Q: What does HSE06 on r²SCAN geometries give for an O atom (bonded to 2 In, 1 Ga and 1 Zn; 3.22 Å from the defect) at an O vacancy (charge 0; the missing O was bonded to 3 In; nearest metals In at 1.9 Å, In at 1.9 Å, In at 2.3 Å, Zn at 3.5 Å and Zn at 3.5 Å) in amorphous In-Ga-Zn-O (In:Ga:Zn = 3:1:2) (remark: such values missed their lab check; a learned potential made the glass; the sign means little, as η is near 1)?
A: The ¹⁷O quadrupole coupling constant (C_Q) is 1.99 MHz.

Q: What does harmonic transition-state theory on RPBE//rev-vdW-DF2 give for the reaction SiH<sub>4</sub>* → SiH<sub>3</sub>* + H* on Si-terminated CoSi<sub>2</sub>(111) precovered with 6.3 CH<sub>2</sub>CHCH<sub>2</sub> per nm² (1.12 nm² surface supercell) (remark: the surface itself rearranges; the layer rearranges into a higher form than its reference, and a lower one may exist; the barrier may be too high, as the path starts above the reactants' lowest state; the search may have missed a lower arrangement of the layer; the barrier may be too low, as DFT didn't follow the whole path)?
A: The log10 of the backward rate constant in site⁻¹ s⁻¹ at 300 °C and unit coverages is -2.4.

Q: What does BEEF-vdW + harmonic transition-state theory on rescaled rev-vdW-DF2 geometries and vibrations give for out-diffusion of H toward the Si-terminated hexagonal MoSi<sub>2</sub>(10-11) surface (absorbed H (up to 2.15 Å deep) to adsorbed, each in its lowest-energy site, 1.4 atoms/nm², over-barrier hopping only) (remark: not checked against measurements; almost no barrier, so only a formal rate)?
A: The decadic logarithm of the 200 °C rate coefficient in s⁻¹ is 13.0, the decadic logarithm of the 300 °C rate coefficient in s⁻¹ is 13.1 and the decadic logarithm of the 400 °C rate coefficient in s⁻¹ is 13.1.

Task: estimate the LDA + Kubo-Greenwood on PBEsol geometries result for Ru randomly substituted for W in tungsten carbide (P-6m2, #187) (concentration 24% on the tungsten sublattice, 11.8 per 100 sites overall, frozen ions, orientationally averaged).
Answer: residual (zero-temperature) resistivity 166 micro-ohm cm and concentration-normalised residual resistivity of the defects 14 μΩ cm per % of sites

Task: estimate the r²SCAN on r²SCAN+rVV10 geometries result for a polar o-phase (Pca21) ZrO<sub>2</sub> (001) film with 6 layers of metal ions and vacuum on both sides (c-axis polarization, 1×2 cell (53 Å²) containing 1 O vacancy and 1 Ba in place of Zr, the dopants in the outermost cation plane on the P+ side, with 2 OH⁻ adsorbed on P+ and 2 H⁺ on P−) (remark: not checked against measurements; includes a lasting rearrangement of the host; sensitive to the arrangement of H).
Answer: vacuum-level offset of the doped film minus that of the undoped film (positively polarized surface relative to negatively polarized surface) 0.29 eV

Q: What does r²SCAN give for one additional Ar atom incorporated in an amorphous TiN matrix (in one cell, at the highest saddle of the easiest endless path, with nearby atoms N 2.36, N 2.37, Ti 2.37, Ti 2.39, Ti 2.48, N 2.55, N 2.60, Ti 2.72 Å away) (remark: a learned potential made the glass)?
A: The Bader charge on Ar is -0.17 e, the approximate V̄_Ar per atom is 22.1 Å³ and the largest displacement of any host atom (here Ti) is 1.23 Å.

Task: estimate the r²SCAN ΔSCF result for an O atom (neighbours Ga at 1.82 Å (which has 4 O), In at 2.11 Å (6 O), In at 2.19 Å (5 O)) in amorphous In-Ga-Zn-O (In:Ga:Zn = 3:1:1) (pristine, quenched model 7) (remark: not checked against measurements; a learned potential made the glass).
Answer: O 1s core-level binding energy shift relative to the O average in the defect-free film 0.60 eV

Task: estimate the DD-r²SCAN + one-dimensional multiphonon theory with HSE06 coupling result for a N interstitial in HZO (Pc, #7) (spin state with total moment 1 μB for defect charge +2 and 0 μB for defect charge +1, metastable form of the defect at charge +1) (remark: the host also self-traps holes; from an extrapolated curve; such values missed their lab check badly, and real capture can be far faster).
Answer: direct nonradiative multiphonon hole capture cross section at room temperature, initial charge state +1 2.9e-16 cm²

Q: What does harmonic transition-state theory on r²SCAN+rVV10//rev-vdW-DF2 give for SiBr<sub>3</sub>I(ads) → SiBr<sub>2</sub>I(ads) + Br(ads) on Si-terminated Mo<sub>5</sub>Si<sub>3</sub>(110) (remark: the same calculation in rev-vdW-DF2 missed its lab check on barriers; DFT didn't follow the whole path)?
A: The log10(k<sub>1</sub>/s⁻¹), forward step, T = 200 °C is 10.6, the log10(k<sub>1</sub>/s⁻¹), forward step, T = 300 °C is 11.0, the log10(k<sub>1</sub>/s⁻¹), forward step, T = 400 °C is 11.2, the log10 of the backward rate constant in site⁻¹ s⁻¹ at 300 °C and unit coverages is -4.2 and the log10 of the reaction probability per incident gas molecule at 300 °C is -0.2.

Q: What does HSE06-D3(BJ)//r²SCAN+rVV10 give for the reaction O-H* + GaCl3 → O-GaCl2* + HCl (first ligand exchange) on hydroxylated cubic bixbyite In<sub>2</sub>O<sub>3</sub>(111) with 3.4 bridging OH groups per nm² (surface cell area 1.78 nm²) (remark: r2SCAN+rVV10 missed its lab check on barriers; other bonds change too; the saddle covers only part of the step)?
A: The forward reaction barrier from the adsorbed state is 1.46 eV, the apparent barrier referenced to separated reactants is -1.36 eV, the reverse activation energy from an intermediate is 1.55 eV and the max(E<sub>j</sub> − E<sub>i</sub>) over all states i and later states j of the reaction path, including the desorbed state is 1.64 eV.

Task: estimate the r²SCAN + harmonic transition-state theory result for one additional C atom incorporated in an amorphous Ta<sub>50</sub>N<sub>32</sub>O<sub>18</sub> matrix (without quantum tunnelling, averaged across cells) (remark: not checked against measurements; a most stable site has a host atom moved to another place, and a lower one may have been missed; a cell of the glass isn't fully settled; the settled glass's own saddles weren't calculated, which makes the barrier unsure; leaves out a cell with no converged saddle; for H in metallic glasses such barriers are mostly above the measured ones; a learned potential made the glass; may be off by several orders of magnitude).
Answer: log10 diff. coeff. (m²/s) at 25 °C -67.4, log10 diff. coeff. (m²/s) at 100 °C -55.1 and log10 diff. coeff. (m²/s) at 400 °C -33.4

Task: estimate the RPBE on r²SCAN geometries result for one impact of a neutral 25 eV C atom on clean (100) surface of silicon with buckled dimers in a p(2×2) arrangement (normally incident on a substrate at 0 K, aimed 0.1 Å off the outermost silicon atom, along a line 0.10 Å from top-layer silicon and 1.82 Å from silicon 1.4 Å beneath the top, when the projectile experiences its largest force) (remark: not checked against measurements; one trajectory, not a mean).
Answer: potential energy referenced to the undisturbed surface and a distant projectile 17.54 eV

Task: estimate the r²SCAN+rVV10 result for layered hexagonal (held flat) GaN with Zn on 8.33% of the cation sites and Ge on 8.33% of the cation sites (stress-free, one quasi-random Ga40Zn4Ge4N48 cell) (remark: not checked against measurements).
Answer: total energy relative to the wurtzite structure 454.9 meV per formula unit

Task: estimate the r²SCAN result for an O atom (bonded to 1 Ga and 2 Zn; 2.83 Å from the defect) at interstitial H (charge +1; as a hydroxyl; nearest metals Zn at 2.3 Å, Zn at 2.4 Å, Ga at 2.5 Å, Zn at 2.5 Å and Zn at 2.5 Å) in a-GaZnO (Ga:Zn = 1:2) (remark: such values missed their lab check; a learned potential made the glass).
Answer: ¹⁷O quadrupole coupling constant (C_Q) 5.33 MHz and EFG asymmetry parameter η 0.30

Task: estimate the PBEsol ΔSCF on r²SCAN+rVV10 geometries result for an N atom (in C2H6N; bonded to 2 C, and to Si of the surface) of reacted Zr(NMe2)4 (split into C6H18FN3Zr (with F from the slab, with no bond to the surface) and C2H6N (on Si)) on β-Si<sub>3</sub>N<sub>4</sub> (0001) surface holding 6.0 F atoms and 6.0 NH species per nm² (adsorption density 0.67 nm⁻²) (remark: not checked against measurements; other products may be lower).
Answer: N 1s core-level shift relative to N bonded to 2 C and Zr in gas-phase Zr(NMe2)4 0.89 eV

Task: estimate the PBEsol on HSE06 geometries result for the complex formed by O-site N and O-site N in monoclinic zirconia (P2<sub>1</sub>/c, #14) (charge +2, spin 1, on the O site with 3 Zr at a mean 2.09 Å and the O site with 3 Zr at a mean 2.09 Å, about C1 symmetry, nucleus: N with 1 N at 1.26 Å and 2 Zr at 2.23 to 2.28 Å, part of the defect and with the most spin) (remark: the ground state is unsure).
Answer: isotropic hyperfine parameter A<sub>iso</sub> of ¹⁴N 7.54 MHz, ¹⁴N anisotropic hyperfine constant b (A∥ = a + 2b) -9.90 MHz and Voronoi spin population of the atom 0.772 electrons

Task: estimate the LC-ωPBE-D3(BJ)/SMD//B3LYP-D4 with no outer waters and a literature proton hydration energy result for the reaction [Ti(C<sub>2</sub>O<sub>4</sub>)<sub>2</sub>(H<sub>2</sub>O)<sub>3</sub>](aq) ⇌ [Ti(C<sub>2</sub>O<sub>4</sub>)<sub>2</sub>(OH)(H<sub>2</sub>O)]⁻(aq) + H<sub>2</sub>O + H⁺(aq) (ligand, in any protonation state: oxalate) (remark: the same calculation in ωB97M-V/SMD missed its lab check; the method's mean absolute error on like measurements is 4.1 log units).
Answer: dissociation constant (pKa, 25 °C) -10.3

Q: What does ωB97M-V/C-PCM//B3LYP-D4 give for the aqueous cleavage of the Ge-H bond of Ge(GeH3)3-H (a cluster model of germanium) by water (helped by H3PO4) (3 further explicit waters, etchant at 1 mol/L, direct path with no adduct) (remark: this method missed its lab check)?
A: The free energy of the pre-reaction complex with respect to the isolated reactants at 25 °C is 45.6 kJ mol⁻¹, the Gibbs energy of activation Δ‡G from separated reactants (germanium–oxygen bond formation, germanium–hydrogen bond cleavage and 3 hydrogen transfers, T = 25 °C) is 174.3 kJ mol⁻¹ and the relative Gibbs energy of the post-reaction complex (25 °C, separated reactants as zero) is 48.6 kJ mol⁻¹.

Q: What does r²SCAN+rVV10 give for the reaction O-WCl4* + BH3 → O-WHCl3* + BH2Cl (ligand swap with a co-reactant; following O-H* + WCl5 → O-WCl4* + HCl; the grafted W is bonded to one O and one OH of the surface) on hydroxylated (101) surface of α-cristobalite SiO<sub>2</sub>, 4.9 OH nm⁻², all single silanols (surface cell area 1.63 nm²)?
A: The W-H internuclear distance across the new bond in the optimized product structure is 1.68 Å.

Task: estimate the r²SCAN+rVV10 result for a surface O atom (bonded to 2 Ta, and to Ti of the adsorbate; 1.7 Å below the adsorbate-free surface's top heavy atom; one of 2 alike) beside the adsorbed product of the step O-H* + TiCl4 → O-TiCl3* + HCl on amorphous Ta2O5 with 4.7 OH per nm² (coverage 0.79 per nm²) (remark: one small patch, and a learned potential made the glass; the surface is metastable, as it has a lower form; the product may have lower forms).
Answer: shortest O-Ta bond distance 2.03 Å, maximum O–Ta bond length 2.22 Å and substrate–adsorbate bond distance d(O–Ti) 1.96 Å

Q: What does RPBE//rev-vdW-DF2 give for the formation of CH<sub>2</sub>OH* and H* from CH<sub>3</sub>OH* on the Ru(10-15) slab with Cp preadsorbed at a surface density of 1.8 nm⁻² (1.69 nm² surface supercell) (remark: the barrier may be too high, as the path starts above the reactants' lowest state; any barrier to entering the layer is left out)?
A: The saddle-point energy with respect to the gaseous reactant is 0.60 eV.

Task: estimate the rev-vdW-DF2 result for a Cr monomer on bare NiAl(110) (remark: the same calculation in r2SCAN+rVV10 missed its lab check on metal adatoms).
Answer: energy change on adsorbing an isolated atom on the surface (negative if bound) -2.536 eV

Q: What does RPBE//rev-vdW-DF2 give for CH<sub>3</sub>CH<sub>2</sub>OH* dissociation to CH<sub>2</sub>CH<sub>2</sub>OH* + H* on F/Rh(111) with 9.9 F atoms/nm² (1.01 nm² surface supercell) (remark: any barrier to entering the layer is left out)?
A: The saddle-point energy with respect to the gaseous reactant is 0.68 eV.

Q: What does RPBE//rev-vdW-DF2 give for the reaction CH2CH* → C2H2* + H* on Al-terminated D023-ZrAl3(110)?
A: The E<sub>a</sub> from the adsorbed reactant is 1.11 eV.

Task: estimate the GGA-PBEsol result for diffusion of the pair of substitutional Cu and a vacancy on Si sites along the (114)[1-10] symmetric tilt grain boundary in C11b WSi2 (remark: not checked against measurements).
Answer: E<sub>seg</sub> relative to the same defect in bulk WSi<sub>2</sub> (negative = bound) -2.95 eV

Q: What does ωB97X-D3(BJ) give for the encounter complex in the gas-phase protolytic reaction of Ta(CH<sub>3</sub>O)<sub>3</sub>(OH)<sub>2</sub> with H<sub>2</sub>O yielding Ta(CH<sub>3</sub>O)<sub>2</sub>(OH)<sub>3</sub> and CH<sub>3</sub>OH (S = 0)?
A: The S − S(separated reactants) at 298 K and 1 bar is -148.9 J/(mol K) and the Hirshfeld charge of the first reactant fragment is -0.16 e.

Q: What does DD-RSH-CAM give for Al-site Fe in Al<sub>7</sub>BN<sub>8</sub> (Cm, #8) (ordered alloy, Wyckoff position 4b, coordinated by 4 N at an average distance of 1.90 Å) (remark: less sure for a partly filled d or f shell; a charge may not be stable; this method missed its lab check)?
A: The transition level ε(3+/2+) measured from the VBM is 0.29 eV and the transition level ε(3+/2+) measured down from the CBM is 5.60 eV.

Q: What does r²SCAN+rVV10 give for FE Hf<sub>0.5</sub>Zr<sub>0.5</sub>O<sub>2</sub> (orthorhombic, Pca21, (001) orientation) contacted on both sides by TaC(001) electrodes shorted together (8 cation layers, ordered alloy, rock-salt TaC strained to match the film, abrupt interfaces, single domain, polarization referenced to cubic fluorite) (remark: not checked against measurements; the electrode is strained by up to 5.3%)?
A: The normal component of the electric field within the film (negative if directed against the polarisation) is -8.5 MV/cm.

Task: estimate the HSE06 on r²SCAN geometries result for an O atom (bonded to 3 Ga; 3.50 Å from the defect) at interstitial H (charge +1; as a hydroxyl; nearest metals Ga at 2.3 Å, Ga at 2.4 Å, Ga at 2.4 Å, Ga at 2.5 Å and Ga at 2.9 Å) in am-Ga<sub>2</sub>O<sub>3</sub> (remark: such values missed their lab check; a learned potential made the glass).
Answer: ¹⁷O quadrupole coupling constant (C_Q) 6.43 MHz

Task: estimate the DD-PBE0 on HSE06 geometries result for F on N's site next to Mn on Ga's site in wurtzite GaN (P63mc) (charge +1, spin 5/2, about Cs symmetry, nucleus: N with 3 Ga at 1.90 to 1.92 Å and 1 Mn at 2.03 Å, 2.03 Å from the atom with the most spin).
Answer: isotropic hyperfine parameter A<sub>iso</sub> of ¹⁴N 0.77 MHz, ¹⁴N anisotropic hyperfine constant b (A∥ = a + 2b) 0.31 MHz, ¹⁴N nuclear quadrupole coupling constant -1.33 MHz and Voronoi spin population of the atom 0.069 electrons

Q: What does GGA-PBEsol give for C diffusion along the coincidence interface of Rh(111) with N-terminated wurtzite AlN(000-1) (4:3 coincidence cell, rotation angle 30°, AlN strained by -0.1% and -0.1%) (remark: the same calculation in r2SCAN missed its lab check; an idealized interface)?
A: The segregation energy from the Rh lattice interior, most stable bulk site as reference (negative = stable segregation) is -0.28 eV.

Q: What does HSE06 + transition-state theory with a kT/h prefactor give for a Si dangling bond (backed by two Ge and one O) near the interface of HfO2/SiO2 on Si0.75Ge0.25(001) strained to Si (0.4 Å into the Si0.75Ge0.25 from interface 4, the lower (001) face of Si0.75Ge0.25 against SiO2, total charge 0, reaction: Si-F → bare Si + F in a nearby bond) (remark: one path at one site in one model; the bonds that change differ from those named; not checked against measurements)?
A: The log10 of the forward rate per second at 125 °C is -19.7, the log10 of the forward rate per second at 400 °C is -6.2, the log₁₀(k<sub>r</sub> / s⁻¹) at 125 °C is 4.4 and the log₁₀(k<sub>r</sub> / s⁻¹) at 400 °C is 8.1.